First-principles data

compound  case  method  remark  result
amorphous InGaZnO4 of low density (5.24 g/cm³)  Zn atom (bonded to 4 O; 2.44 Å from the defect) at an O vacancy (charge +2; the missing O was bonded to 1 In, 1 Ga and 1 Zn; nearest metals Ga at 2.1 Å, In at 2.4 Å, Zn at 2.4 Å, Zn at 2.8 Å and In at 3.2 Å)  r²SCAN  not checked against measurements; a learned potential made the glass; without the cell's charged background, about 0.2 eV higher per unit of positive charge; with the core hole its sign may differ  initial-state Zn 1s core-level binding energy shift relative to the Zn average in the defect-free film 0.31 eV; initial-state Zn 1s core-level binding energy shift relative to the same atom in the defect-free structure 0.52 eV
amorphous SiO2 with 4.1 Si-CH3 per nm²  C atom (in C5H2F6O2; bonded to O and 2 C, and to C of the surface) of reacted hexafluoroacetylacetone (enol) (turned into C6H5F6O2 (with CH3 from the slab, on Si)), coverage 0.69 per nm²  HSE06 ΔSCF on r²SCAN+rVV10 geometries  its lab check passed, but had no case like this; one small patch, and a learned potential made the glass; other products may be lower  BE(C 1s) relative to E_vac of the surface prior to adsorption (single-line experimental calibration) 293.08 eV